Computed values

compound & system & functional & remark & highest occupied orbital energy of the initial slab on the absolute vacuum scale [eV] & E_LUMO − E_vac of the slab before reaction [eV] & vacuum-aligned highest occupied level of the product slab, free of gaseous products [eV] \\
\hline
a-SiO₂ with 4.1 F atoms/nm² & etch step (*O)SiF3 + CF4(g) → *OCF3 + SiF4(g) (CF4 breaking the last Si-O back bond; once the site has reacted with 1 HF), Si site, reactant r(Si-F) = 1.56, 1.57, 1.57 Å and r(Si-O) = 1.61 Å, rupture of the 1.61 Å bond, A_cell = 1.45 nm² & r²SCAN+rVV10 & one edge is a state of the slab's back; one patch of a glass that a learned potential made; one site of one small amorphous model; the surface is metastable, as it has a lower form & -8.87 & -2.41 & -8.86 \\